DFT results

According to LDA (VWN), In2GaN3 in P-3m1 ((0001) plane strained biaxially by +2%, remaining dimensions unchanged) (remark: doubtful: the gap is so narrow that the bands may be crossed or inverted) has a theoretical energy band gap of 0.05 eV.
According to PBEsol+D3(BJ), SrLa2Hg3 in P4/mmm (applied [100]–[001] shear of +4.5%) has a theoretical energy band gap of 0.00 eV.